DFT results

[optB88-vdW//r²SCAN+rVV10] clean (111) facet of Cu, reaction RuO4 → RuO3* + O* at a full inhibitor layer of isopropanol (bound by iPrOH → C3H7O* + ½ H2; 3.4 per nm²), surface cell area 1.48 nm² (remark: not checked against measurements; the inhibitors move aside, over an unknown barrier): TS energy relative to separated reactants = -1.91 eV, reaction barrier from the adsorbed state = 0.88 eV, increase in TS energy caused by the inhibitor, relative to the uninhibited surface, each at its best site = -0.01 eV, ΔE, separated reactants → adsorbed products = -2.53 eV
[optB88-vdW//r²SCAN+rVV10] NH2/H-terminated Si(100)-(2×1) (one of each per dimer, all NH2 on the same side of the dimer row), reaction N-H* + Hf(MeCp)2Me(OMe) → N-Hf(MeCp)2(OMe)* + CH4 (Hf(MeCp)2Me(OMe) = methoxo(methyl)bis(methylcyclopentadienyl)hafnium), surface cell area 1.18 nm² (remark: r2SCAN+rVV10 missed its lab check on barriers; crowded by its periodic images): reaction barrier from the adsorbed state = 1.12 eV
[optB88-vdW//r²SCAN+rVV10] a-HfO2 with a surface OH coverage of 6.7 per nm², reaction Hf(NMe2)4 → HfC8H24N4(H)* (in which the surface's O-H bond parts, with what it took from the surface in brackets; Hf(NMe2)4 = tetrakis(dimethylamido)hafnium) at a full inhibitor layer of 1-octanethiol (bound by OctSH + OH* → C8H17S* + H2O; 4.2 per nm²), less one molecule per cell,, surface cell area 1.19 nm² (remark: not checked against measurements; from a constrained structure, not a true saddle; one patch of a glass that a learned potential made; the top may be a constrained point on the way into the layer): TS energy relative to separated reactants = -0.40 eV, reaction barrier from the adsorbed state = 0.67 eV
[ωB97M-V//r²SCAN+rVV10] (101)-oriented α-cristobalite SiO2 capped with 4.9 NH2 per nm² of surface, reaction N-H* + HfCp(NMe2)3 → N-Hf(NMe2)3* + CpH (HfCp(NMe2)3 = (cyclopentadienyl)tris(dimethylamido)hafnium), surface cell area 1.63 nm² (remark: r2SCAN+rVV10 missed its lab check on barriers; a higher saddle may lie on the way; a lower path may exist; the slab has a lower form; the surface is metastable, as it has a lower form): reaction barrier from the adsorbed state = 1.93 eV, TS energy relative to separated reactants = 0.95 eV
[optB88-vdW//r²SCAN+rVV10] clean (0001) facet of Ru, reaction [C4H9S]* + TiI4 → I* + [C4H9S]TiI3 at a full inhibitor layer of butanethiol (bound by BuSH → C4H9S* + ½ H2; 5.7 per nm²), less one molecule per cell,, surface cell area 1.57 nm² (remark: not checked against measurements; from a constrained structure, not a true saddle; the products lie above the transition state; the top may be a constrained point on the way into the layer): TS energy relative to separated reactants = -0.04 eV
[transition-state theory on r²SCAN+rVV10] bare TiN(100), reaction MoO2(acac)2 → C10H13MoO6* + H* (by C-H scission, on the surface's metal atoms; MoO2(acac)2 = bis(acetylacetonato)dioxomolybdenum) at a full inhibitor layer of aniline (bound by aniline → C6H6N* + ½ H2; 4.5 per nm²), less one molecule per cell,, 1.78 nm² cell, gas at 10 Pa (remark: not checked against measurements; from a constrained structure, not a true saddle; its electronic state is in doubt; other bonds change too; with estimated vibrations): log10 of the prefactor of the reaction from the adsorbed state in s⁻¹ at 250 °C = 9.0, log10 of the forward rate constant from the adsorbed state (s⁻¹) at 250 °C = 0.9
[r²SCAN+rVV10] clean (110) facet of W, reaction CH3S* + H2 → MeSH + H* at a full inhibitor layer of methanethiol (bound by MeSH → CH3S* + ½ H2; 8.1 per nm²), surface cell area 1.48 nm² (remark: this method missed its lab check on layers' densities and losses): ΔE, separated reactants → adsorbed products = 0.50 eV, reaction energy between isolated reactants and isolated products = 0.77 eV, gaseous product desorption energy = 0.27 eV
[transition-state theory on rev-vdW-DF2//r²SCAN+rVV10] amorphous Al2O3 slab terminated by 7.2 F per nm², reaction HfCl4 → HfCl3* + Cl*, in-plane cell area 1.11 nm², pressure of the gas 10 Pa (remark: this method missed its lab check on sticking probabilities; an unconfirmed saddle; one patch of a glass that a learned potential made; the slab has a lower form; with estimated vibrations): lg(k_rev/s⁻¹), T = 250 °C = 8.7